First-principles data

Calculations on Li2GeTe3 in Cmc21 with HSEsol (remark: without LO-TO splitting) yield a highest Γ-point phonon frequency of 337 cm^-1.
With r2SCAN meta-GGA, we obtain for ilmenite magnesium metastannate (remark: without LO-TO splitting) a highest Γ-point phonon frequency of 640 cm^-1.
With HSE06 hybrid DFT, we obtain for Mg4Te3Se in P-4m2, no. 115 (remark: without LO-TO splitting) a highest Γ-point phonon frequency of 296 cm^-1.
With r2SCAN+U, we obtain for TlCr(SO4)2 in C2/m, no. 12 (remark: without LO-TO splitting) a highest Γ-point phonon frequency of 1270 cm^-1.
Calculations on GaSI in I4_1/a, no. 88 with r2SCAN+rVV10 (remark: without LO-TO splitting) yield a highest Γ-point phonon frequency of 358 cm^-1.
Calculations on double perovskite Sr2DyTaO6 with r2SCAN+rVV10 (remark: without LO-TO splitting) yield a highest Γ-point phonon frequency of 810 cm^-1.
Calculations on kesterite copper zinc silicon sulfide with r2SCANh (remark: without LO-TO splitting) yield a highest Γ-point phonon frequency of 499 cm^-1.
Calculations on SrCa3La2As2O12 in P1, no. 1 with r2SCANh (remark: without LO-TO splitting) yield a highest Γ-point phonon frequency of 735 cm^-1.